First-principles data

A surface O atom (bonded to 3 Ru, and to Hf of the adsorbate; 0.5 Å above the adsorbate-free surface's top heavy atom) beside the adsorbed product of the step HfCl4 → HfCl3* + Cl* on Ru(0001) with one hcp-bound O atom per four top-layer Ru atoms (2×2 periodicity) (adsorbed at a surface density of 0.99 × 10¹⁴ per cm²) was studied in PBEsol ΔSCF on r²SCAN+rVV10 geometries (remark: its lab check passed, but had no case like this; the product may have lower forms), where its O 1s XPS peak position on a Fermi-referenced binding-energy scale calibrated with one measured line equals 530.44 eV.
Within r2SCAN, an In atom (neighbours O at 2.09, 2.10, 2.14, 2.21 and 2.22 Å; nearest metal Ga at 2.99 Å; 3.76 Å from the defect) at an O vacancy holding one H (charge 0; as H on metal; the missing O was bonded to 1 In, 1 Ga and 1 Zn; nearest metals In at 1.7 Å, Zn at 2.2 Å, Zn at 3.2 Å, In at 3.4 Å and Ga at 3.4 Å) in low-density amorphous InGaZnO4 (4.75 g/cm³) (remark: a learned potential made the glass; this form is never the stable one in HSE06) is found to have an integrated s spin density within the atom's PAW sphere of 0.004 electrons, a spin-up minus spin-down p occupancy of the atom's PAW sphere of 0.002 electrons and a net spin of d character in the atom's projector augmented-wave sphere of 0.000 electrons.
Zr substituting for Ni at the (112) antiphase boundary in NiAl (Pm-3m) (fault vector 1/2[11-1]) was studied in r2SCAN, where its QTAIM charge of Zr in the site adjacent to the fault plane equals 1.01 e, its nearest-neighbour distance of Zr at the site closest to the fault plane equals 2.558 Å, its zirconium Bader net charge away from the fault (bulk-like site) equals 0.85 e, its nearest-neighbor distance of Zr far from the fault equals 2.651 Å and its relaxation volume Ω_rel in the bulk-like region distant from the fault equals 16.9 Å3.
Within r²SCAN-D4//ωB97X-D3(BJ), the removal of one hydrogen atom from an isolated CH2 molecule to leave CH (remark: not checked against measurements) is found to have a D_0 of 4.69 eV.